Computed values

Crystal; System; Method; Remark; Mean ICOHP of the intact O–Zr back bonds before modification, for surface O bonded to 1 H of the added atoms [eV]; Average O-Zr back-bond ICOHP after surface modification (unbroken bonds, surface O with 1 added H) [eV]
hydroxylated monoclinic ZrO2 (-111) surface with 4.5 bridging OH/nm², after uptake of 6.0 HF/nm²; 1.33 nm² cell; r²SCAN+rVV10; "a rebuilt layer, which a real surface needn't reach; from a provisional projection"; -4.14; -2.86